{"compound": "melilite-type Ba₂MnGe₂O₇", "system": "at 300 K", "method": "r2SCAN+U", "lattice thermal conductivity [W/(m K)]": 1.8, "isotopically pure lattice thermal conductivity [W/(m K)]": 1.8, "lattice thermal conductivity in 100 nm grains [W/(m K)]": 1.4, "lattice thermal diffusivity [mm²/s]": 0.94, "isochoric heat capacity [MJ/(m³ K)]": 1.95, "heat capacity weighted anharmonic linewidth percent of frequency": 3.8}